Computed values

- amorphous gallium zinc oxide with an atomic Ga:Zn ratio of 1:1, Zn atom (neighbours O at 1.92, 1.99 and 2.04 Å; nearest metal Ga at 2.54 Å; 1.7 Å from the defect) at an O vacancy with one H 2.5 Å away (charge 0; as H on metal; the missing O was bonded to 1 Ga and 2 Zn; the metals nearest to the vacant site are Ga at 1.6 Å, Zn at 1.7 Å, Zn at 2.3 Å, Ga at 3.2 Å and Ga at 3.4 Å): LAK on r2SCAN geometries (remark: a learned potential made the glass; this form is never the stable one in HSE06) atomic s spin population ρs in the PAW sphere 0.084 electrons, p-electron spin moment of the atom within its PAW sphere 0.077 electrons, d component of the site-projected spin magnetisation (PAW sphere) 0.003 electrons
- Ir(111) (clean), band of the bend of SiH bonded to three Ir (the lower in wavenumber of 2 such; one mode per cell) at the reacting site after the step SiH3* → SiH2* + H* (earlier: SiH4 dissociates at its bond to H), 1.0 nm² supercell: PBEsol (remark: not checked against measurements; one H had left the Si atom beforehand, which the equation doesn't show; the product may have lower forms) IR intensity per cell with the field normal to the surface 0.0 km/mol
- NbSi2 in P6_222, #180, P bound to the Nb vacancy, P in a Nb vacancy surrounded by 4 Nb and 9 Si, Si host atoms displaced from ideal sites, vacancy creation included, P supplied from P2 gas, removed Nb to pure Nb: r2SCAN+rVV10 on rescaled r2SCAN geometries (remark: not checked against measurements) dissolution energy neglecting zero-point vibrations 3.53 eV, heat of solution with the ZPE correction calculated in r2SCAN 3.56 eV
- Sb adatom defect on a suspended 1T-ZrS2 monolayer: HSE06 (remark: a further charge may be stable) largest stable q (signed) 2 e, most negative stable charge state -1 e
- GaN(10-10) whose top Ga and N atoms carry one OH and one H respectively, after adsorbing 1.0 HCl per nm², surface unit cell of 0.99 nm²: r2SCAN+rVV10 (remark: a rebuilt layer, which a real surface needn't reach) vacuum potential energy step change from the unmodified surface, relative to the deep-slab potential 0.05 eV
- HfC in Fm-3m, #225, vacancy-mediated migration of zirconium, replacing hafnium, with a hafnium-site vacancy as its partner: r2SCAN (remark: not checked against measurements) solute–vacancy binding enthalpy at 0 K (positive when the pair is bound) 0.07 eV
- dissociation of adsorbed SiCl3OH into adsorbed SiCl2OH and Cl on the O-covered, Si-terminated Mo3Si(110) surface (11.8 O nm⁻²), 1.35 nm² surface supercell: optB88-vdW//rev-vdW-DF2 (remark: the same calculation in rev-vdW-DF2 missed its lab check on clean surfaces' barriers; the layer has a lower arrangement that the search missed; the surface itself rearranges) ETS − E(gas-phase reactant) 0.14 eV
- reaction Ni(dmap)2* + H* → Ni(dmap)* + Hdmap* on Al-terminated Ni2Al3(10-11), Hdmap: 1-dimethylamino-2-propanol, dmap: 1-dimethylamino-2-propoxide: harmonic transition-state theory on rev-vdW-DF2 (remark: this method missed its lab check on barriers; the barrier may be far too high, as the path may not begin at the reactant's lowest pose; an earlier saddle may be higher) lg(kf/s⁻¹) at 200 °C, site-normalised, unit coverages -5.8, lg(kf/s⁻¹) at 300 °C, site-normalised, unit coverages -2.4, lg(kf/s⁻¹) at 400 °C, site-normalised, unit coverages 0.0, log10 of the reverse rate constant in s⁻¹ at 300 °C, per site at unit coverages 4.7
- Si4O5N2 in the amorphous state, one Cl2 molecule, at one cell's bottleneck, in a ring of 7 Si, 3 N and 4 O atoms, centred 2.13 Å from the nearest atom of the undisturbed glass, closest contact Cl to O 2.57 Å: r2SCAN+rVV10 (remark: a learned potential made the glass; for the intact gas, which may also react with the glass) hop distance over the barrier 7.3 Å, max net atomic shift over the hop (glass atoms only) 0.5 Å, barrier height of that single hop above the higher of its two minima, at coarser numerical settings 2.66 eV, activation energy for that single hop out of the deeper well (coarser computational settings) 4.17 eV
- Ge(111), with one H on each top Ge atom, after adsorbing 21.7 O per nm², reaction 1/2 O2(g) → O(surface), 1.25 nm² cell: RPBE//r2SCAN+rVV10 (remark: r2SCAN+rVV10 missed its lab check on metals; a rebuilt layer, which a real surface needn't reach) integral reaction energy at this coverage, averaged from zero coverage -2.18 eV, interval-averaged reaction energy (coverage from 14.4/nm² to the current coverage) -2.27 eV
- reaction in water in which HF, acting with H3PO4, cleaves the Si–N bond of a Si(CH3)(NH2)2-NHSiH3 cluster used to model SiCN, associative mechanism, 3 additional explicit waters, preformed etchant complex at 1 mol/L: LC-ωPBE-D3(BJ)/SMD//B3LYP-D4 (remark: this method missed its lab check) relative Gibbs energy of the pre-reactive complex (25 °C, separated reactants as zero) -25.9 kJ/mol, activation free energy from the separated reactants to the first transition state (Si–F bond formation) at 25 °C -14.6 kJ/mol, relative free energy ΔG of the adduct IM1 at 25 °C (separated reactants taken as zero) -71.7 kJ/mol, relative Gibbs energy of the adduct INT2 (25 °C, separated reactants as zero) -40.1 kJ/mol, Gibbs energy at 25 °C of the third activated complex (formation of the Si–O bond and transfer of hydrogen) taking the separated reactants as zero -31.1 kJ/mol, Gibbs energy of the third reaction intermediate (adduct) minus the summed Gibbs energies of the individual reactants at 25 °C -101.8 kJ/mol
- bixbyite In2O3, magnesium on the indium site next to zinc on the indium site, charge -1, spin 1/2, on the In site with 6 O at a mean 2.18 Å and the In site with 6 O at a mean 2.19 Å, about C1 symmetry, nucleus: In with 6 O at 2.13 to 2.25 Å, 4.8 Å from the atom with the most spin: PBEsol on HSE06 geometries (remark: this charge is never the stable one) atomic spin population (Voronoi partitioning) 0.002 electrons
- amorphous Ga-Zn oxide (Ga:Zn = 1:5), O atom (bonded to 1 Ga and 3 Zn; 3.21 Å from the defect) at interstitial H (charge -1; as H on metal; nearest metals Zn at 1.6 Å, Ga at 2.6 Å, Zn at 2.7 Å, Zn at 3.0 Å and Ga at 3.0 Å): r2SCAN (remark: not checked against measurements; a learned potential made the glass; usually not the lowest form at this charge; includes a lasting rearrangement of the glass; without the cell's charged background, about 0.2 eV higher per unit of positive charge; with the core hole its sign may differ) ΔEB(O 1s, initial state) with respect to the pristine-film O average 0.63 eV, initial-state oxygen 1s core-electron binding energy minus that of the same atom without the defect 0.03 eV
- Mo in Im-3m, dissolved Ir: r2SCAN (remark: this method missed its lab check on differences between solutes) equilibrium vacancy-mechanism diffusion activation energy Q, measured from its lowest-energy site 3.79 eV
- aqueous-phase oxidation by H2O2 of the Si-H bond in silicon modeled as a SiH(SiH3)(OH)-H cluster, stepwise oxidation mechanism, 3 additional explicit waters, etchant concentration 1 mol/L: DLPNO-CCSD(T)/CBS//B3LYP-D4 plus ωB97M-V/SMD solvation (remark: this method missed its lab check) Gibbs free energy of activation ΔG‡ at 25 °C for the greatest climb from the reactants or any previously reached minimum 123.9 kJ/mol, log10(k_Eyring/s⁻¹) per bond at 25 °C with 1 mol/L etchant -8.9
- amorphous gallium zinc oxide with an atomic Ga:Zn ratio of 1:2, O atom (neighbours Ga at 1.86 Å (which has 4 O), Zn at 1.93 Å (4 O), Zn at 1.95 Å (4 O)), non-defective cell, melt-quench realization 4, spectrum broadened by 1 eV, photon energies calibrated using the experimental ZnO peak: r2SCAN with half a core hole (remark: such values missed their lab check; a learned potential made the glass) onset energy of the oxygen K-edge NEXAFS spectrum at the 0.25 Mb level 532.21 eV, intensity-weighted mean energy of the O K-edge absorption (528–548 eV) 538.84 eV, energy of the 1st of 3 peaks in the oxygen K-edge X-ray absorption spectrum 535.1 eV, O K-edge absorption peak energy (2nd of 3 peaks) 537.8 eV, O K-edge XAS peak energy E_peak (3rd of 3) 542.8 eV
- amorphous Al2O3 with 7.2 OH per nm², N atom (in C10H31N5Ta; bonded to H, 2 C and Ta; donating an H bond to O) of reacted Ta(NMe2)5 (turned into C10H31N5Ta (with H from the slab, on O)), coverage 0.45 per nm²: r2SCAN ΔSCF on r2SCAN+rVV10 geometries (remark: not checked against measurements; one small patch, and a learned potential made the glass; the surface is metastable, as it has a lower form; other products may be lower) N 1s BE shift, ref. N bonded to 2 C and Ta in gaseous Ta(NMe2)5, averaged over 5 such atoms 1.64 eV, initial-state part of the N 1s shift relative to N bonded to 2 C and Ta in gaseous Ta(NMe2)5, a mean over 5 such atoms 1.77 eV, screening part of the nitrogen 1s chemical shift, ref. N bound to 2 C and Ta in gaseous PDMAT, averaged over 5 such atoms -0.13 eV
- unmodified nickel (111), ordered monolayer of the carboxylic acid C7HF5O2 (R-COOH → RCOO* + ½ H2, R = pentafluorophenyl), molecules packed at 3.21 per nm², 2 to a cell: optB88-vdW on rev-vdW-DF2 geometries (remark: this kind of calculation missed its lab check; such changes were mostly too negative; noisy by about 0.05 eV) work function shift ΔΦ on coating 0.13 eV
- monoclinic ZrO2, aluminum on the zirconium site next to aluminum on the zirconium site, charge 0, atom: Al with 6 O at 1.84 to 2.20 Å, part of the defect: r2SCAN ΔSCF (remark: such values missed their lab check, which had only other elements) Al 2p core-level binding energy shift relative to substitutional Al on the Zr site in charge state -1 -0.42 eV, initial-state contribution to the Al 2p core-level shift relative to substitutional Al on the Zr site in charge state -1 -0.47 eV, final-state contribution to the Al 2p core-level shift relative to Al on the Zr site in charge state -1 0.05 eV
- unmodified ruthenium (0001), ordered monolayer of the phosphonic acid C12H27O3P (R-PO(OH)2 → RPO3H* + ½ H2, R = dodecyl): rev-vdW-DF2 (remark: this kind of calculation missed its lab check) most stable coverage by energy per molecule (among 3.17, 3.97 and 4.54) 4.54 molecules/nm²
- bare RuAl (110) substrate, C atom (bonded to H and 2 C, and to Ru of the surface; one of 5 alike) of intact adsorbed NiCp2, θ = 1.00 nm⁻²: PBEsol ΔSCF on r2SCAN+rVV10 geometries (remark: not checked against measurements; partly dissociated, with a bond stretched by over 18%) EB(C 1s) + Φ(adsorbate-free surface) − EB(C 1s of C bonded to 4 H in gas-phase CH4) -1.90 eV
- MgZnO2 (Pmc21) with Ce on 6.25% of the Zn sites (1.3×10²¹ cm⁻³), ordered alloy, periodic array of neutral dopants, at the undoped r2SCAN lattice, no spin-orbit coupling: LAK on r2SCAN geometries (remark: not checked against measurements) EF − EC 1.016 eV
- hydroxylated (111)-oriented slab of bixbyite Y2O3 with 3.1 bridged OH groups per nm², F atom (in C2F3O2; bonded to C; one of 2 alike) of the adsorbed product of the step OH* + CF3COOH → O2CCF3* + H2O, θ = 0.52 nm⁻²: HSE06 ΔSCF on r2SCAN+rVV10 geometries (remark: not checked against measurements; the product may have lower forms) ΔBE(F 1s) vs. F bonded to C in CF3COOH(g) -1.32 eV
- zinc blende CdS in F-43m, #216, potassium on the cadmium site: r2SCAN unpaired-electron count n_unp at a net charge of +1 0.0, unpaired-electron count n_unp at a net charge of 0 1, unpaired-electron count n_unp at a net charge of -1 0.0